Calculated properties

compound  case  theory  remark  result
c-Si  manganese on a lattice site, charge +1, spin 1, about Td symmetry, nucleus: Si with 4 Si at 2.35 to 2.36 Å, 3.88 Å from the atom with the most spin, mean of 12 alike  HSE06  may be spin-contaminated; the isotropic part lacks core polarization  ²⁹Si HFC A_xx (principal value of smallest magnitude) -4.38 MHz; middle principal silicon-29 HFC value by magnitude -6.46 MHz; largest-magnitude principal component of A(²⁹Si) -6.79 MHz
an isolated pair of neutral Be and Hg atoms  lowest electronic state found, relative to the separate atoms  scalar-relativistic LDA  not checked against measurements  E_int at R = 1.6 Å 3.770 eV; E_int at R = 1.8 Å 1.371 eV; E_int at R = 2 Å 0.279 eV; E_int at R = 2.2 Å -0.182 eV; E_int at R = 2.4 Å -0.343 eV; E_int at R = 2.6 Å -0.370 eV